DFT results

DFT-LDA predicts that Mn2FeCoC4 in No. 82 (ε_[001] = -3.6%, uniaxial) has a calculated band gap of 0.00 eV. sX-LDA gives MgSc2Te4 in No. 40 a calculated band gap of 1.91 eV.